crystal & symmetry & system & theory & remark & isotropic ¹¹⁵In hyperfine coupling a [MHz] & axial ¹¹⁵In hyperfine coupling b (A∥ = a + 2b) [MHz] \\
\hline
zinc-blende InP & F$\bar{4}$3m & pair made of carbon incorporated on the phosphorus sublattice and carbon incorporated on the phosphorus sublattice (C$_{P}$–C$_{P}$), charge +1, spin 1/2, about Cs symmetry, nucleus: In with 3 P at 2.55 to 2.60 Å, with the most spin, mean of 2 alike & PBEsol on HSE06 geometries & this charge is never the stable one; the isotropic part lacks core polarization & 895 & 42.0 \\
bixbyite In$_2$O$_3$ & Ia$\bar{3}$ & iridium incorporated on the indium sublattice (Ir$_{In}$), charge +3, spin 3/2, on the In site with 6 O at a mean 2.18 Å, about S6 symmetry, nucleus: In with 6 O at 2.09 to 2.38 Å, 3.4 Å from the atom with the most spin, mean of 6 alike & DD-PBE0 on HSE06 geometries & the isotropic part lacks core polarization & -1.51 & 2.86 \\